[SOGGA] tetragonal U₂Fe₂Sn (P4/mbm), (100) surface plane, film 7.2 angstroms in thickness (remark: doubtful: it includes the strain energy of another functional's geometry): surface energy = 2.08 J m-2
[DFT-LDA] orthorhombic ordered Mg₀.₅Cd₀.₅S (Pmc2₁), (010) surface plane, film 14.1 angstroms in thickness (remark: doubtful: it includes the strain energy of another functional's geometry): surface energy = 0.52 J m-2
[MEAM (force field)] rhombohedral PtCu₆ (R3̄), (112̄0) surface plane, film 10.2 angstroms in thickness: surface energy = 1.48 J m-2
[GGA-PBEsol] orthorhombic TaMoO₄ (Cmmm), (100) surface plane, film 3.5 angstroms in thickness: surface energy = 1.23 J m-2
[r²SCAN] Cu3Au-type Pt₃In, (311) surface plane, film 3.6 angstroms in thickness: surface energy = 1.58 J m-2
[MS-PBEl] tetragonal Fr₂PtH₂ (I4/mmm), (100) surface plane, film 8.8 angstroms in thickness (remark: doubtful: it includes the strain energy of another functional's geometry): surface energy = 0.30 J m-2
[HISS] orthorhombic Bi₂O₃ (Pbcn), (010) surface plane, film 5.2 angstroms in thickness (remark: doubtful: it includes the strain energy of another functional's geometry): surface energy = 0.20 J m-2
[PET-MAD-S 1.6 (machine-learned potential)] AgAl (C2/m), (100) surface, 12.2 Å film: surface energy = 1.12 J m-2
[GGA-PBEsol] tetragonal Y₅SiSe₄ (I4/m), (100) surface plane, film 13.6 angstroms in thickness: surface energy = 1.03 J m-2
[MEAM (force field)] Mn2CoNi (I-4m2), (100) surface, 7.0 Å film: surface energy = 1.83 J m-2
[r²SCAN] trigonal ordered TaW₄.₅Mo₀.₅ (P3̄m1), (101̄0) surface plane, film 7.8 angstroms in thickness: surface energy = 3.73 J m-2
[HSE] tetragonal Ca₅Au₄In (P4/mmm), (110) surface plane, film 10.1 angstroms in thickness (remark: doubtful: it includes the strain energy of another functional's geometry): surface energy = 0.58 J m-2
[r2SCAN+SOC] YSc2N3 (Pmmn), (100) surface, 9.7 Å film (remark: doubtful: it includes the strain energy of another functional's geometry): surface energy = 2.55 J m-2
[r2SCAN+rVV10] trigonal Hf₃Co₂NiSi₃ (P3m1), (112̄0) surface plane, film 7.9 angstroms in thickness: surface energy = 2.16 J m-2
[DFT-LDA] orthorhombic Ca₂MgS₃ (Immm), (001) surface plane, film 11.6 angstroms in thickness (remark: doubtful: it includes the strain energy of another functional's geometry): surface energy = 1.05 J m-2
[DFT-LDA] tetragonal TiNb₄C₄ (I4/m), (001) surface plane, film 4.4 angstroms in thickness (remark: doubtful: it includes the strain energy of another functional's geometry): surface energy = 2.31 J m-2